LDA on r2SCAN+rVV10 geometries gives a vacuum-separated ZrO₂ (1̄11) slab containing 6 cation layers and constructed from the monoclinic structure (space group P21/c) (bare, doped with 1 Ba for Zr and 1 O vacancy per 44 Å² cell, dopants in the outermost cation layer) (remark: not checked against measurements) a Ba solution energy with rock-salt BaO as the Ba source and monoclinic ZrO₂ as the sink of -1.238 eV per Ba and a Δ(E_vac,near − E_vac,far) on doping (faces near to and far from the dopants) of -1.71 eV.
r2SCAN-D4//ωB97X-D3(BJ) predicts that the product complex of the vapor-phase ligand redistribution InH₂(CH₃) + AlH₃ → InH₃ + AlH₂(CH₃) (singlet) (remark: not checked against measurements) has a H(298 K) − ΣH(free reactants, 298 K) of -153.2 kJ/mol.